Mo4Pt5Pd (P4/mmm) by r²SCAN => electronic density of states near the Fermi level (within about 0.2 eV) 0.833 states/eV per atom